Q: What does r²SCAN molecular dynamics give for the In primary knock-on atom (PKA) in ordered In0.5Ga0.5As (CuAu-ordered zinc blende, PKA bonded to 4 As, 144-atom supercell, 0 K, recoil along [-0.48 -0.73 1], 14° from the nearest bond direction, impact parameter 0.6 Å to the As atom 2.5 Å ahead, single trajectory at E_PKA = 10.9 eV)?
A: The number of arsenic vacancies remaining is 1, the number of gallium vacancies remaining is 0.00, the number of indium vacancies remaining is 0.00, the number of surviving interstitials, off-site atoms and antisites is 2, the like-atom replacement count is 0.00 and the final displacement of the primary knock-on atom is 0.8 Å.